Formula; Method; Remark; BDE_298 [kJ/mol]
the gas-phase reaction HfCp(NMe2)3 → Hf(NMe2)3 + Cp; CCSD(T)//PBE0-D3(BJ); not checked against measurements; 426.4